{"compound": "Ca2NiC2", "space_group": "P-3m1", "method": "DFT (r2SCAN)", "formation energy [eV per atom]": -0.2}